Calculated properties

| Compound | System | Theory | Remark | lg(r/s⁻¹) per free surface site at 25 °C, starting from the gas at a pressure of 1 Torr | lg(r/s⁻¹) per free surface site at 250 °C, starting from the gas at a pressure of 1 Torr | lg(r/s⁻¹) per free surface site at 600 °C, starting from the gas at a pressure of 1 Torr | log10 of the surface reaction rate constant in s⁻¹ at 25 °C, from the adsorbed state | log10 of the surface reaction rate constant in s⁻¹ at 250 °C, from the adsorbed state | log10 of the surface reaction rate constant in s⁻¹ at 600 °C, from the adsorbed state |
|---|---|---|---|---|---|---|---|---|---|
| Si(100)-(2×1) surface with every surface dimer terminated by one H per atom | etch step (*Si)2(*SiH)Si(OH) + H2O(g) → (*Si)2Si(OH)2 + *SiH2 (H2O breaking the Si-Si dimer bond), 1.18 nm² surface cell | transition-state theory on HSE06-D3(BJ)//r2SCAN+rVV10 | r2SCAN+rVV10 missed its lab check on barriers | -13.7 | -6.8 | -3.1 | -10.0 | -0.6 | 4.4 |